Simulation summary

With SOGGA, we obtain for Na4SiGeO6 (Cm) (1/1 SL) a bulk modulus of 61 GPa.
With r²SCAN, we obtain for Yb2PdPtSb2 (Pmn21) (2/2 SL) a bulk modulus of 89 GPa.
Calculations on CsKBa2Sb2 (P-6m2) (2/2 SL) with HSE yield a bulk modulus of 22 GPa.
Calculations on NiAuAg2 (R3m) with EAM (force field) yield a bulk modulus of 121 GPa.